First-principles data

* m-HfO2, Si replacing Hf (SiHf): DD-RSH-CAM (0/-) acceptor level above the valence band 5.40 eV, (0/-) acceptor level below the conduction band 1.38 eV, (-/2-) double acceptor level above the valence band 5.75 eV, (-/2-) double acceptor level below the conduction band 1.03 eV
* C adatom on freestanding monolayer 1T-SnS2: r2SCAN+rVV10 + SOC (remark: the same atoms are lower as another defect; such values missed their lab check) (2+/+) double donor level above the valence band 0.24 eV, (2+/+) double donor level below the conduction band 1.72 eV, ε(+2/+1) vs. vacuum -6.87 eV, (+/0) donor level above the valence band 1.07 eV, (+/0) donor level below the conduction band 0.88 eV, ε(+1/0) vs. vacuum -6.04 eV